First-principles data

- Cl occupying the oxygen site in a-InGaZnO₄ cooled from the melt at 3 K/ps: HISS (remark: a learned potential made the glass; not checked against measurements; some of the neutral vacancies are shallow in r2SCAN, and may ionise in a larger cell) standard deviation over sites of the Fermi level, counted upwards from the conduction band minimum, at which the ion takes two electrons and parts into a neutral O vacancy and a distant ion (charge +1) 0.18 eV
- unmodified (10-10) surface of B4-type (wurtzite) ZnO, ligand transfer O* + BF3 → O-BF2* + F*, which hands F to a top Zn atom (originally bonded to 3 O), 1.34 nm² cell: r2SCAN+rVV10 (remark: not checked against measurements; a higher saddle may lie on the way; the saddle covers only a later part of the step) TS energy relative to separated reactants -1.40 eV